{"formula": "In3P2As", "sg": "P3m1", "case": "neutral P vacancy (site 2 of 2), 24-atom cell", "xc": "GGA-PBEsol", "remark": "doubtful: the moment doesn't fit the electron count, so bands are partly filled on this k-mesh", "total spin moment per cell [μ_B]": 0.756, "largest atomic spin magnetic moment [μ_B]": 0.035}
{"formula": "cubic boron arsenide", "sg": "No. 216", "case": "neutral vacant B site, periodic cell with 32 atoms", "xc": "PBE+D3(BJ)", "remark": "doubtful: the moment doesn't fit the electron count, so bands are partly filled on this k-mesh", "total spin moment per cell [μ_B]": 1.667, "largest atomic spin magnetic moment [μ_B]": 0.118}
{"formula": "willemite-II silicon nitride", "case": "Si-site Ga, 1 of 12 replaced", "xc": "PBE0", "remark": "doubtful", "total spin moment per cell [μ_B]": 0.242, "largest atomic spin magnetic moment [μ_B]": 0.019}
{"formula": "2H-molybdenum diselenide", "sg": "No. 194", "case": "neutral interstitial Se, periodic cell with 24 atoms", "xc": "LDA", "remark": "doubtful", "total spin moment per cell [μ_B]": 0.193, "largest atomic spin magnetic moment [μ_B]": 0.095}
{"formula": "Ga₄Al₃As₇", "sg": "No. 8", "case": "neutral vacant Al site (site 1 of 3), periodic cell with 42 atoms", "xc": "PBEsol+D3(BJ)", "remark": "doubtful", "total spin moment per cell [μ_B]": 0.003, "largest atomic spin magnetic moment [μ_B]": 0.000}
{"formula": "Zn2GeSiN4", "sg": "Pc", "case": "neutral N vacancy (site 2 of 4), 32-atom cell", "xc": "revPBE+D3", "total spin moment per cell [μ_B]": 1, "largest atomic spin magnetic moment [μ_B]": 0.303}
{"formula": "Sr2PdO3", "sg": "Immm", "case": "Au substituting for Pd, 1 in 5", "xc": "LAK", "remark": "doubtful", "total spin moment per cell [μ_B]": 1}
{"formula": "ordered In₀.₅Al₀.₅P₀.₅As₀.₅", "sg": "No. 6", "case": "As-site Ge (site 2 of 3), 1 of 6 replaced", "xc": "LDA", "remark": "doubtful", "total spin moment per cell [μ_B]": 0.352, "largest atomic spin magnetic moment [μ_B]": 0.104}
{"formula": "ordered Mg₂Sn₀.₅Si₀.₅O₄", "sg": "No. 216", "case": "neutral Si-on-Mg antisite defect, periodic cell with 28 atoms", "xc": "revTPSS", "remark": "doubtful: the moment doesn't fit the electron count, so bands are partly filled on this k-mesh", "total spin moment per cell [μ_B]": 0.887, "largest atomic spin magnetic moment [μ_B]": 0.273}
{"formula": "ordered Cd₀.₂₅Mg₀.₅Zn₀.₂₅Te", "sg": "No. 8", "case": "Mg-site In (site 2 of 2), x_In = 12.5%", "xc": "r²SCAN", "remark": "doubtful", "total spin moment per cell [μ_B]": 0.110, "largest atomic spin magnetic moment [μ_B]": 0.026}
{"formula": "ScGaN2", "sg": "R-3m", "case": "Si substituting for N, 7.14% Si", "xc": "GGA-PBE", "remark": "doubtful", "total spin moment per cell [μ_B]": 0.310, "largest atomic spin magnetic moment [μ_B]": 0.046}
{"formula": "Li2ZrTeO6", "sg": "R3", "case": "neutral Te vacancy, 40-atom cell", "xc": "GGA-PBE", "total spin moment per cell [μ_B]": 6, "largest atomic spin magnetic moment [μ_B]": 0.638}
{"formula": "rhombohedral K₂Sn₂O₃", "sg": "No. 166", "case": "Sn-site Ga, 1 of 8 replaced", "xc": "r²SCAN", "remark": "doubtful: the moment doesn't fit the electron count, so bands are partly filled on this k-mesh", "total spin moment per cell [μ_B]": 0.750, "largest atomic spin magnetic moment [μ_B]": 0.188}
{"formula": "Na₄HgP₂", "sg": "No. 166", "case": "P-site Ge, 1 of 8 replaced", "xc": "LAK", "total spin moment per cell [μ_B]": 1, "largest atomic spin magnetic moment [μ_B]": 0.265}
{"formula": "layered hexagonal AlN", "sg": "P63/mmc", "case": "neutral H interstitial, 48-atom cell", "xc": "GGA-PBEsol", "total spin moment per cell [μ_B]": 0.998, "largest atomic spin magnetic moment [μ_B]": 0.219}
{"formula": "silver iodide", "sg": "No. 119", "case": "neutral Li interstitial, biaxial ε∥ = +3% on (001), 32 atoms/cell", "xc": "HSE", "remark": "doubtful", "total spin moment per cell [μ_B]": 0.999, "largest atomic spin magnetic moment [μ_B]": 0.141}
{"formula": "SiGe₂N₄", "sg": "No. 11", "case": "Si-site Sb, 1 of 4 replaced", "xc": "GGA-PBEsol", "remark": "doubtful", "total spin moment per cell [μ_B]": 0.495, "largest atomic spin magnetic moment [μ_B]": 0.091}
{"formula": "α-AgGaO2", "sg": "R-3m", "case": "neutral O interstitial, 28-atom cell", "xc": "GGA-PBEsol", "total spin moment per cell [μ_B]": 2, "largest atomic spin magnetic moment [μ_B]": 0.603}
{"formula": "Lu₂NbVO₈", "sg": "No. 82", "case": "Lu-site Eu (site 2 of 2), 1 of 4 replaced", "xc": "GGA-PBEsol", "total spin moment per cell [μ_B]": 6, "largest atomic spin magnetic moment [μ_B]": 5.936}
{"formula": "ordered MgS₀.₈₇₅Se₀.₁₂₅", "sg": "No. 156", "case": "S-site P (site 3 of 7), x_P = 4.76%", "xc": "GGA-PBE", "total spin moment per cell [μ_B]": 0.999, "largest atomic spin magnetic moment [μ_B]": 0.585}
{"formula": "ordered InP₀.₂₅As₀.₇₅", "sg": "No. 38", "case": "As-site Sn (site 2 of 2), x_Sn = 8.33%", "xc": "r²SCAN", "remark": "doubtful", "total spin moment per cell [μ_B]": 0.168, "largest atomic spin magnetic moment [μ_B]": 0.033}
{"formula": "chalcopyrite magnesium silicon nitride", "case": "neutral Mg-on-Si antisite defect, periodic cell with 32 atoms", "xc": "GGA-PBEsol", "total spin moment per cell [μ_B]": 2, "largest atomic spin magnetic moment [μ_B]": 0.221}
{"formula": "ordered Mg₀.₅Cd₀.₂₅Zn₀.₂₅O", "sg": "No. 99", "case": "Zn-site Al, 1 of 4 replaced", "xc": "GGA-PBE", "remark": "doubtful", "total spin moment per cell [μ_B]": 0.107, "largest atomic spin magnetic moment [μ_B]": 0.018}
{"formula": "Ca₂AsCl", "sg": "No. 156", "case": "Ca-site Cu (6-fold site), +1.5% biaxial strain in the (0001) plane (indexed on the ordered cell), 1 in 18", "xc": "GGA-PBE", "remark": "doubtful", "total spin moment per cell [μ_B]": 1}